Compound, Symmetry, System, Method, Remark, Result
a-In-Zn-O (cation ratio In:Zn = 5:1), -, "O atom (bonded to 4 In; 3.58 Å from the defect) at interstitial H (charge +1; as a hydroxyl; nearest metals Zn at 2.5 Å, Zn at 2.5 Å, In at 2.7 Å, In at 2.7 Å and In at 2.8 Å)", r²SCAN, "such values missed their lab check; a learned potential made the glass; the sign means little, as η is near 1", ¹⁷O quadrupolar coupling constant C_Q 1.02 MHz; quadrupolar asymmetry 0.96
reaction CN* → C* + N* on Al-terminated D023-ZrAl3(110), -, -, harmonic transition-state theory on RPBE//rev-vdW-DF2, -, "log10(k_1/s⁻¹), forward step, T = 200 °C -5.3; log10(k_1/s⁻¹), forward step, T = 300 °C -2.2; log10(k_1/s⁻¹), forward step, T = 400 °C -0.1; log10(k_rev/s⁻¹) at 300 °C, per site at unit coverages -2.6"
V_N near the Si3N4/GaN(1-100) interface, -, "interface 2, depth 5.2 Å into a-Si3N4, 3 silicon neighbors", r²SCAN, one site in one model; its rebonding leaves an atom further out short of a bond; the same calculation in HSE06 missed its lab check, thermodynamic charge transition level ε(+3/+1) referenced to the GaN valence band maximum 1.95 eV
"Al-doped CdTe (F-43m, 4.5×10²⁰ cm⁻³, 3.12% of Cd sites substituted)", -, "periodically repeated neutral impurities, r2SCAN+rVV10 lattice of the pure host", r²SCAN, "not checked against measurements; rough, as the carriers share unlike valleys", mean linear strain ε_lin if the fixed-cell constraint were released 0.052 %; relative change in lattice parameter per unit dopant concentration 1.15 Å^3; computed strain-only band gap change ΔE_g on doping -0.005 eV
GaAs, -, "Ir replacing Ga (Ir_{Ga}), charge +1, spin 1/2, about C3v symmetry, nucleus: Ga with 4 As at 2.44 to 2.48 Å, 4.08 Å from the atom with the most spin, mean of 3 alike", HSE06, "sensitive to the k-mesh; rough, as it's sensitive to the k-mesh; the isotropic part lacks core polarization", smallest-magnitude principal value of the ⁶⁹Ga hyperfine tensor 119 MHz; middle principal value of A(⁶⁹Ga) by magnitude 121 MHz; largest-magnitude principal value of the ⁶⁹Ga hyperfine tensor 147 MHz
"Hf0.5Zr0.5O2 (orthorhombic, (100) orientation) on SiO2 (amorphous)", -, O atom (bonded to 1 Si at 1.59 Å and 1 Hf at 2.03 Å with an angle of 100°; 4.5 Å from the defect's centre; 0.8 Å into the amorphous SiO2 from the interface) at an O vacancy (charge 0; 0.4 Å into the orthorhombic Hf0.5Zr0.5O2 from the interface) in a stack, PBEsol ΔSCF on HSE06 geometries, atoms' shifts narrowly missed their lab check; one small model of the interface; the alloy is an ordered stand-in; includes this model's interface dipole, O 1s core-level binding-energy shift relative to the mean line inside the defect-free orthorhombic Hf0.5Zr0.5O2 -0.31 eV; initial-state part of the O 1s CLS referenced to the defect-free o-Hf0.5Zr0.5O2 mean line -1.09 eV; O 1s final-state shift relative to the mean line of the defect-free orthorhombic Hf0.5Zr0.5O2 interior 0.78 eV
wurtzite GaN, P63mc, "Zn on Ga's site next to a vacancy of N, charge +1, spin 1/2, about Cs symmetry, nucleus: Ga with 4 N at 1.93 to 1.98 Å, 3.07 Å from the atom with the most spin, mean of 2 alike", HSE06, "this charge is never the stable one; rough, as it's sensitive to the k-mesh; the isotropic part lacks core polarization", smallest-magnitude principal value of the ⁶⁹Ga hyperfine tensor 19.1 MHz; middle principal value of A(⁶⁹Ga) by magnitude 19.4 MHz; largest-magnitude principal value of the ⁶⁹Ga hyperfine tensor 24.0 MHz
bixbyite Y2O3, -, "Zr–F defect pair (Zr_{Y}–F_{O}), charge +1, spin 1/2, on the Y site with 6 O at a mean 2.28 Å, about C1 symmetry, nucleus: O with 1 Zr at 2.25 Å and 3 Y at 2.29 to 2.34 Å, 2.25 Å from the atom with the most spin", PBEsol on HSE06 geometries, "the sign means little, as η is near 1", ¹⁷O NQCC 0.76 MHz